When Mn3P4 (Immm) is calculated with DFT (PBEsol), the magnetization M is 0.56 μB/atom. When monoclinic SrCaMg₄O₆ (#12) is calculated with WC, the computed direct gap Eg,dir is 3.289 eV. We ran TASK on tetragonal Ta₅Ni (#123) and found that its D(E) averaged from about 0.2 eV below to about 0.2 eV above EF is 1.061 states/eV per atom. When orthorhombic Cd₃PbSe₂Te₂ (#42) is calculated with SCAN, the computed band gap is 1.31 eV. When cubic BiTe (#225) ((001) in-plane biaxial strain of +1.5%, no out-of-plane cell relaxation) is calculated with GFN1-xTB (tight binding), the E_strained − E_unstrained is 10.34 meV per atom and the mean biaxial stress (tension positive) is 3.362 GPa. We ran DFT (PBEsol) on SrAuCu4 (P-6m2) and found that its heat of formation is -0.16 eV per atom. When monoclinic HfTiS₄ (#12) is calculated with DFT (LDA), the atomic volume is 18.8 Å³/atom. When monoclinic BeSn₂ZnTe₄ (#12) ((001) in-plane biaxial strain of -2%) is calculated with DFT (PBEsol), the unit-cell parameter a is 14.28 Å, the b is 4.018 Å, the unit-cell edge length c is 7.041 Å, the ρ is 6.861 g/cc, the average nearest-neighbor distance is 2.805 Å and the minimum first-shell distance around Be is 2.697 Å.